Computed values

wurtzite aluminium nitride, W-on-Al substitution (WAl), charge +1, spin 1, about C3v symmetry, nucleus: N with 3 Al at 1.91 Å and 1 W at 2.09 Å, 2.09 Å from the atom with the most spin by PBEsol on HSE06 geometries => a_iso(¹⁴N) -2.50 MHz, ¹⁴N anisotropic hyperfine constant b (A∥ = a + 2b) -1.16 MHz, ¹⁴N quadrupole coupling constant e²qQ/h 0.86 MHz, integrated spin magnetization in the atom's Voronoi volume 0.107 electrons
hexagonal gallium mononitride, F-Zn pair (Fᵢ–Zn(Ga)), charge -1, spin 1/2, about Cs symmetry, nucleus: N with 4 Ga at 1.94 to 1.96 Å, 2.76 Å from the atom with the most spin by r²SCAN on HSE06 geometries (remark: in a test radical the isotropic part was over 25% off the all-electron value) => a_iso(¹⁴N) 15.0 MHz, ¹⁴N anisotropic hyperfine constant b (A∥ = a + 2b) 4.33 MHz
h-boron nitride, N-N pair (NB–NB), at the measured lattice, charge -1, spin 1/2, about C1 symmetry, nucleus: N with 1 N at 1.40 Å and 1 B at 1.41 Å, 2.21 Å from the atom with the most spin by DD-PBE0 on HSE06 geometries (remark: a lower, rearranged state exists) => a_iso(¹⁴N) 49.0 MHz, ¹⁴N anisotropic hyperfine constant b (A∥ = a + 2b) 12.2 MHz, ¹⁴N quadrupole coupling constant e²qQ/h 5.18 MHz, integrated spin magnetization in the atom's Voronoi volume 0.215 electrons
β-Si3N4 [P63/m], interstitial Rh, charge -2, spin 1/2, about C3h symmetry, nucleus: N with 3 Si at 1.73 to 1.74 Å, 5.43 Å from the atom with the most spin, mean of 6 alike by DD-PBE0 on HSE06 geometries (remark: this charge is never the stable one) => a_iso(¹⁴N) 1.55 MHz, ¹⁴N anisotropic hyperfine constant b (A∥ = a + 2b) 0.08 MHz, ¹⁴N quadrupole coupling constant e²qQ/h -2.46 MHz, integrated spin magnetization in the atom's Voronoi volume 0.002 electrons
sinoite (disilicon dinitride oxide), O-B pair (ON–BSi), charge -1, spin 1/2, about C1 symmetry, nucleus: N with 1 B at 1.54 Å and 2 Si at 1.70 to 1.71 Å, 1.54 Å from the atom with the most spin by PBEsol on HSE06 geometries (remark: this charge is never the stable one) => a_iso(¹⁴N) 13.0 MHz, ¹⁴N anisotropic hyperfine constant b (A∥ = a + 2b) 2.37 MHz, ¹⁴N quadrupole coupling constant e²qQ/h -1.90 MHz, integrated spin magnetization in the atom's Voronoi volume 0.062 electrons